DFT results

K2Be3S4 [P-4m2] was studied in DFT-r2SCAN, where its formation energy equals -1.06 eV per atom.
K3W2Mo4As6 (potassium tungsten molybdenum arsenide) [#139] was studied in DFT-r2SCAN, where its formation energy equals -0.34 eV per atom.